Simulation summary

With r2SCAN+U, we obtain for NiSnSbO$_6$ (space group C2/c, no. 15) a specific isochoric heat capacity c$_v$ at T = 298 K of 0.429 kJ/(kg K).
With r2SCAN, we obtain for Zr$_6$O$_{11}$ (space group Pmm2, no. 25) a specific isochoric heat capacity c$_v$ at T = 298 K of 0.450 kJ/(kg K).
Calculations on X2-Y$_2$SiO$_5$ with r2SCAN yield a specific isochoric heat capacity c$_v$ at T = 298 K of 0.502 kJ/(kg K).
With r2SCAN+U, we obtain for Zn2NiV3O8 (space group C2) a specific isochoric heat capacity c$_v$ at T = 298 K of 0.565 kJ/(kg K).
Calculations on half-Heusler LiZnSb with r2SCAN yield a specific isochoric heat capacity c$_v$ at T = 298 K of 0.358 kJ/(kg K).
Calculations on La4NS3Cl3 (space group P63mc) with r2SCAN yield a specific isochoric heat capacity c$_v$ at T = 298 K of 0.329 kJ/(kg K).
Calculations on Ba$_2$CuAsO (space group P2$_1$/m, no. 11) with r2SCAN+rVV10 yield a specific isochoric heat capacity c$_v$ at T = 298 K of 0.276 kJ/(kg K).
Calculations on Ba$_5$(AsO$_4$)$_3$Cl (space group P6$_3$/m, no. 176) with r2SCAN yield a specific isochoric heat capacity c$_v$ at T = 298 K of 0.366 kJ/(kg K).
Calculations on SrCu2GeS4 (space group P3221) with r2SCAN yield a specific isochoric heat capacity c$_v$ at T = 298 K of 0.439 kJ/(kg K).
Calculations on Hg$_2$BeTe$_3$ (space group Cmc2$_1$, no. 36) with r2SCAN+rVV10 yield a specific isochoric heat capacity c$_v$ at T = 298 K of 0.177 kJ/(kg K).
With r2SCAN, we obtain for KNaGdTaO$_5$ (space group P4/nmm, no. 129) a specific isochoric heat capacity c$_v$ at T = 298 K of 0.378 kJ/(kg K).
With r2SCAN+rVV10, we obtain for CaI$_2$ (space group P$\bar{3}$m1, no. 164) a specific isochoric heat capacity c$_v$ at T = 298 K of 0.248 kJ/(kg K).
With r2SCAN+rVV10, we obtain for C$_8$H$_{10}$Mn$_3$N$_8$O$_{10}$ (space group P2$_1$/c, no. 14) a specific isochoric heat capacity c$_v$ at T = 298 K of 0.892 kJ/(kg K).
Calculations on NaSbCl2F4 (space group P4_2/m, #84) with r2SCAN yield a specific isochoric heat capacity c$_v$ at T = 298 K of 0.589 kJ/(kg K).
With r2SCAN, we obtain for AgBi3S5 (space group C2/m) a specific isochoric heat capacity c$_v$ at T = 298 K of 0.239 kJ/(kg K).
Calculations on MgCrF$_6$ (space group R$\bar{3}$, no. 148) with r2SCAN+U yield a specific isochoric heat capacity c$_v$ at T = 298 K of 0.836 kJ/(kg K).
Calculations on Ba$_2$Cu$_2$ZrS$_5$ (space group C2/m, no. 12) with r2SCAN yield a specific isochoric heat capacity c$_v$ at T = 298 K of 0.356 kJ/(kg K).
With r2SCAN, we obtain for Sr$_2$Ge (space group Fm$\bar{3}$m, no. 225) a specific isochoric heat capacity c$_v$ at T = 298 K of 0.295 kJ/(kg K).
With r2SCAN+U, we obtain for LiMnAsO4 (space group Pnma) a specific isochoric heat capacity c$_v$ at T = 298 K of 0.656 kJ/(kg K).
With r2SCAN+rVV10, we obtain for RbCeSe2 (space group R-3m) a specific isochoric heat capacity c$_v$ at T = 298 K of 0.254 kJ/(kg K).
With r2SCAN, we obtain for ordered Sr$_{0.5}$Ca$_{0.5}$CuF$_4$ (space group I$\bar{4}$, no. 82) a specific isochoric heat capacity c$_v$ at T = 298 K of 0.640 kJ/(kg K).
With r2SCAN+rVV10, we obtain for C$_4$H$_{12}$O$_{14}$P$_2$Zn (space group P$\bar{1}$, no. 2) a specific isochoric heat capacity c$_v$ at T = 298 K of 0.917 kJ/(kg K).
Calculations on beta-NaFeO2-type MgSiN$_2$ with r2SCAN yield a specific isochoric heat capacity c$_v$ at T = 298 K of 0.748 kJ/(kg K).
Calculations on Mg$_4$P$_6$ON$_{12}$ (space group I$\bar{4}$3m, no. 217) with r2SCAN yield a specific isochoric heat capacity c$_v$ at T = 298 K of 0.700 kJ/(kg K).